First-principles data

1. Al0.1875Ga0.8125As0.4375P0.5625/Al0.25Ga0.75As on GaAs(001): HSE06 with spin–orbit coupling CBO (second layer relative to the first layer) -0.0281 eV, VBO (first layer relative to the second layer) -0.127 eV, calculated bandgap of the first layer 1.78 eV, calculated bandgap of the second layer 1.62 eV